{"formula": "ZrSeHCl", "sg": "No. 160", "xc": "LDA", "calculated band gap [eV]": 1.7}
{"formula": "Ba6Se3Te2S", "sg": "No. 12", "xc": "MS2", "hole mass (harmonic mean over directions) [m_e]": 0.522}
{"formula": "ZrPt2Se4Te2", "sg": "P-3m1", "xc": "rVV10", "elastic constant C33 [GPa]": 44.73, "elastic constant C44 [GPa]": 18.28, "Poisson's ratio (Hill average)": 0.262}
{"formula": "CaMg3Au4", "sg": "P4/mmm", "xc": "HISS+SOC", "calculated band gap [eV]": 0.0}
{"formula": "BaHBr2", "sg": "No. 10", "xc": "AFQMC", "cohesive energy [eV/atom]": 3.696}
{"formula": "AgIn2Ga", "sg": "Cm", "case": "on the lattice of AgIn2Sn", "xc": "HSE06", "density of states within about 0.2 eV of the Fermi level [states/eV per atom]": 0.397, "mean Fermi velocity [10⁵ m/s]": 9.801}
{"formula": "SrMgAgSn2", "sg": "I-4m2", "xc": "SevenNet-l3i5 (machine-learned potential)", "elastic constant C44 [GPa]": 12.56, "Poisson's ratio (Hill average)": 0.361, "longitudinal speed of sound in a polycrystal [km/s]": 3.177, "transverse speed of sound in a polycrystal [km/s]": 1.483, "elastic Debye temperature [K]": 165.2}
{"formula": "HfThCl8", "sg": "No. 119", "case": "ε_biax = +1.5% in the (110) plane, all other strains zero", "xc": "r²SCAN", "mean distance to the nearest neighbour [Å]": 2.605, "shortest distance from Hf to its first shell of neighbours [Å]": 2.511, "longest distance from Hf to its first shell of neighbours [Å]": 2.794}
{"formula": "cobalt monoboride", "sg": "No. 62", "xc": "PBEsol+DMFT", "largest lasting moment of a d shell in the paramagnet [μB]": 0.093, "largest instantaneous moment of a d shell [μB]": 1.405, "mass enhancement of the quasiparticles": 1.287}
{"formula": "Ag5Sn", "sg": "R32", "xc": "r²SCAN", "density [g/cm³]": 9.990, "mean distance to the nearest neighbour [Å]": 2.942, "lattice constant a [Å]": 5.117, "lattice constant c [Å]": 14.47, "mean distance from the Ag site to its 12 nearest neighbours [Å]": 2.954}
{"formula": "Ta10NiPt", "sg": "C2/m", "xc": "EAM (force field)", "elastic Debye temperature [K]": 237.2}
{"formula": "V2Ag3Au5", "sg": "No. 38", "xc": "BEEF-vdW", "spin polarisation near the Fermi level [%]": 22.02, "largest spin moment on one atom [μB]": 1.936}